DFT results

We ran HSEsol on Hf1 Nb2 O8 Ti1 in Pm, no. 6 and found that its density of states within about 0.4 eV of the Fermi level is 0.154 states/eV per atom. We ran OFR2 on the (11-20) surface of CuIrS2 in R-3m (10.7 Å film) (remark: doubtful: it includes the strain energy of another functional's geometry) and found that its surface energy is 1.07 J/m².